PBEsol predicts that Cd₄Ge₄As₃P₅ in Cm has a formation energy of 0.03 eV per atom. PET-OMat-S (machine-learned potential) predicts that Y₃ScSb₃Te in Amm2 has a formation energy of -1.17 eV per atom. PBEsol gives KAuTe in P6₃/mmc (remark: doubtful: it includes the strain energy of another functional's geometry) a formation energy of -0.58 eV per atom. r2SCAN+D3(BJ) predicts that HfZrBr₄Cl₂ in C2 has a formation energy of -1.86 eV per atom. LDA gives CuZnOS in P3m1 a formation energy of -0.85 eV per atom. PET-MAD-S 1.6 (machine-learned potential) gives Mg2Sc2RhAg3 in I4/mmm a formation energy of -0.41 eV per atom. LAK gives Lu₂TaNbO₈ in C2 (remark: doubtful: it includes the strain energy of another functional's geometry) a formation energy of -3.51 eV per atom. HSE06 predicts that Cu₂In₂Te₃S in C2 has a formation energy of -0.46 eV per atom. RPA@r2SCAN predicts that KNaMnH6 in F-43m (remark: doubtful: it includes the strain energy of another functional's geometry) has a formation energy of -0.10 eV per atom. BEEF-vdW gives Ba₂LaAu in P4mm (remark: doubtful: it includes the strain energy of another functional's geometry) a formation energy of -0.33 eV per atom. rVV10 gives a sheet of InBiS in C2/m (1 layer) a formation energy of -0.23 eV per atom. r2SCAN predicts that Ag₅Ga₄ in I4/mmm has a formation energy of 0.09 eV per atom. PET-OMat-S (machine-learned potential) predicts that EuCuGa3 in I4mm (remark: not the ground state) has a formation energy of -0.45 eV per atom. vdW-DF-cx gives In₂GaP₃ in Cm (remark: doubtful: it includes the strain energy of another functional's geometry) a formation energy of -0.22 eV per atom. N12 gives Pd₃NiS₈ in R3̄m (remark: doubtful: it includes the strain energy of another functional's geometry) a formation energy of -0.06 eV per atom. MACE-MPA-0 (machine-learned potential) predicts that InGa₄PAs₄ in Imm2 has a formation energy of -0.33 eV per atom. WC gives Sr₃CaSn₂O₈ in Amm2 (remark: doubtful: it includes the strain energy of another functional's geometry) a formation energy of -2.48 eV per atom. r2SCAN+rVV10 gives As2Sb2Te2Se in P21/m a formation energy of -0.05 eV per atom. r2SCAN gives Ba₂LiAg₃Ge₄ in P4̄m2 a formation energy of -0.32 eV per atom. PBEsol predicts that Ti₂CoIn in C2/m has a formation energy of -0.32 eV per atom. PET-MAD-S 1.6+D3(BJ) (machine-learned potential) predicts that BaSr₃Pt₄Te₄ in C2/m has a formation energy of -1.25 eV per atom. r2SCAN gives Cd₃Zn₂SSe₄ in R3m a formation energy of -0.79 eV per atom. MACE-MPA-0 (machine-learned potential) gives TaPt in P4/mmm a formation energy of -0.65 eV per atom. PBEsol predicts that PbGeSi₇C in Pm has a formation energy of 0.30 eV per atom.